α-cristobalite SiO2(101) with 4.9 Q³ silanols/nm², C atom (in a molecule with no bond to the surface; bonded to 3 F and C; one of 2 alike) of intact adsorbed hexafluoroacetylacetone (enol), areal coverage of 0.61 per square nanometer / PBEsol ΔSCF on r2SCAN+rVV10 geometries (remark: its lab check passed, but had no case like this) / C 1s binding energy (referenced to the vacuum level of the adsorbate-free surface, calibrated to one measured line): 298.54 eV